DFT results

compound; symmetry; case; theory; result
niobium tungsten sulfide (Nb₃WS₈); R3̄m, no. 166; -; rVV10; "electronic DOS in a window of about ±0.4 eV centered on the Fermi energy 0.537 states/eV per atom; G_Hill 22.07 GPa; Hill-averaged Young's modulus 57.25 GPa; stiffness matrix element C11 140.8 GPa; stiffness matrix element C12 27.40 GPa; stiffness matrix element C13 15.98 GPa"
Sm6IrO12; R-3; on the lattice of La6IrO12; PBEsol; "electronic DOS in a window of about ±0.4 eV centered on the Fermi energy 2.241 states/eV per atom; spin polarization P close to the Fermi level 82.41 %; maximum spin magnetic moment on a single atom 4.982 μ_B"